Simulation summary

formula, symmetry, system, functional, remark, result
CuCo3NbTa, R3m, -, HSE12s, -, density of states within about 0.2 eV of the Fermi energy 0.444 states/eV per atom
GaIn2N2As, P3m1, -, vdW-DF-C09, -, density of states within about 0.2 eV of the Fermi energy 0.222 states/eV per atom
VPSe, Immm, -, r2SCAN meta-GGA, -, density of states within about 0.2 eV of the Fermi energy 0.375 states/eV per atom; spin polarisation in the vicinity of the Fermi level 53.02 %; largest atomic spin magnetic moment 0.910 μ_B
Bi4Sn2CdBe, I-4, -, r2SCAN meta-GGA, -, density of states within about 0.2 eV of the Fermi energy 0.070 states/eV per atom
ZrNb2C2, Immm, -, MS1, -, density of states within about 0.2 eV of the Fermi energy 0.295 states/eV per atom
Cu4FeS4, I-42m, -, r²SCAN+rVV10, -, density of states within about 0.2 eV of the Fermi energy 0.313 states/eV per atom; spin polarisation in the vicinity of the Fermi level 92.65 %; largest atomic spin magnetic moment 3.256 μ_B
Ga2Au2S3Se, P3m1, at 3 GPa, optPBE-vdW, -, density of states within about 0.2 eV of the Fermi energy 0.353 states/eV per atom
Sn4PtIr, P4/mmm, -, DFT (PBEsol), -, "density of states within about 0.2 eV of the Fermi energy 0.267 states/eV per atom; free-carrier plasma energy averaged over all directions 5.094 eV; bare in-plane plasma frequency ωp,ab 5.221 eV; orientationally averaged ρλ figure of merit 18.85 10⁻¹⁶ Ω m²; basal-plane ρλ 18.14 10⁻¹⁶ Ω m²; ρλ along the c-axis 20.44 10⁻¹⁶ Ω m²"
GaCoFeTi, F-43m, -, vdW-DF3-opt2, -, density of states within about 0.2 eV of the Fermi energy 0.193 states/eV per atom; average vF 2.284 10⁵ m/s
C40 TaSi2, P6222, at 10 GPa, MS-PBEl, -, density of states within about 0.2 eV of the Fermi energy 0.326 states/eV per atom
Al5CoLa, P4/mmm, at 3 GPa, M11-L, -, density of states within about 0.2 eV of the Fermi energy 0.263 states/eV per atom
Al3NiPtIr, P4mm, -, r2SCAN meta-GGA, -, density of states within about 0.2 eV of the Fermi energy 0.293 states/eV per atom
Fe2CaSi2, I4/mmm, -2% uniaxial strain along [100], HSE12, -, density of states within about 0.2 eV of the Fermi energy 0.321 states/eV per atom; spin polarisation in the vicinity of the Fermi level -22.26 %; largest atomic spin magnetic moment 3.181 μ_B
Hf2Si, I4/mcm, +1% uniaxial strain along [110], HSE06 hybrid DFT, -, density of states within about 0.2 eV of the Fermi energy 0.337 states/eV per atom; energy difference ΔE with respect to the unstrained lattice 1.386 meV/atom; applied uniaxial stress (σ > 0 for tension) 2.368 GPa
Nb2N, P42/mnm, -, DFT-LDA, -, density of states within about 0.2 eV of the Fermi energy 0.667 states/eV per atom
Cu5Ta, P4/mmm, -, r2SCAN meta-GGA, -, "density of states within about 0.2 eV of the Fermi energy 0.480 states/eV per atom; free-carrier plasma energy averaged over all directions 6.471 eV; bare in-plane plasma frequency ωp,ab 7.030 eV; intraband plasma energy for polarisation parallel to the c axis 5.176 eV; orientationally averaged ρλ figure of merit 7.974 10⁻¹⁶ Ω m²; basal-plane ρλ 6.793 10⁻¹⁶ Ω m²"
AlAuPt2, P4/mmm, on the lattice of Pt2CuAl, DFT (PBEsol), -, density of states within about 0.2 eV of the Fermi energy 0.210 states/eV per atom
NbHf2VC4, Cmmm, -, DFT-LDA, -, density of states within about 0.2 eV of the Fermi energy 0.414 states/eV per atom
PtNbTa2, Fm-3m, -, DFT (PBEsol), -, density of states within about 0.2 eV of the Fermi energy 0.981 states/eV per atom; average vF 3.495 10⁵ m/s; Voigt–Reuss–Hill shear modulus 89.23 GPa; isotropic Young's modulus in the Voigt–Reuss–Hill (VRH) scheme 237.3 GPa; C11 326.9 GPa; C12 185.3 GPa
NbVSiGe, Pmm2, -, AM05, -, density of states within about 0.2 eV of the Fermi energy 0.542 states/eV per atom; average vF 4.354 10⁵ m/s
Ta2Nb2AsBi3, Pmm2, -, r²SCAN+D3(BJ)-ATM+SOC, -, density of states within about 0.2 eV of the Fermi energy 0.262 states/eV per atom
Sn2Ge4SiC, Fmm2, +1.6% uniaxial strain along [001], r2SCAN meta-GGA, -, density of states within about 0.2 eV of the Fermi energy 0.032 states/eV per atom; energy difference ΔE with respect to the unstrained lattice 1.787 meV/atom; applied uniaxial stress (σ > 0 for tension) 1.653 GPa
Cu3Au-type PbPt3, -, -, revTPSS, -, density of states within about 0.2 eV of the Fermi energy 0.297 states/eV per atom; average vF 3.029 10⁵ m/s
AuPdPtMg, Pmmm, -, HSE06 hybrid DFT, -, density of states within about 0.2 eV of the Fermi energy 0.391 states/eV per atom; average vF 6.854 10⁵ m/s
AuLaSb, P3m1, -, DFT (PBEsol), -, density of states within about 0.2 eV of the Fermi energy 0.581 states/eV per atom; average vF 4.079 10⁵ m/s; Voigt–Reuss–Hill shear modulus 42.11 GPa; isotropic Young's modulus in the Voigt–Reuss–Hill (VRH) scheme 107.0 GPa; C11 167.1 GPa; C12 68.30 GPa
HfZrCN, I41md, -, HSE06 hybrid DFT, -, density of states within about 0.2 eV of the Fermi energy 0.179 states/eV per atom
CaYRh2, P4/mmm, -, LDA (VWN)+SOC, doubtful, density of states within about 0.2 eV of the Fermi energy 0.434 states/eV per atom; average vF 5.913 10⁵ m/s
CuW2CS2, P3m1, on the lattice of Nb2CuCS2, DFT-LDA, -, density of states within about 0.2 eV of the Fermi energy 0.467 states/eV per atom
GaCa2Si3, Pmm2, -, r²SCAN+SOC, -, density of states within about 0.2 eV of the Fermi energy 0.381 states/eV per atom
Cu4CaAs2, R-3m, -, DFT-LDA, -, density of states within about 0.2 eV of the Fermi energy 0.219 states/eV per atom
AlZnAgSc, F-43m, +1% biaxial strain in the (001) plane, r2SCAN meta-GGA, "doubtful: the average over energy may be far from the value at the Fermi level itself, and can even change the other way", density of states within about 0.2 eV of the Fermi energy 0.287 states/eV per atom
InNb6Mo, Pm-3, -, HSE06 hybrid DFT, doubtful, density of states within about 0.2 eV of the Fermi energy 0.542 states/eV per atom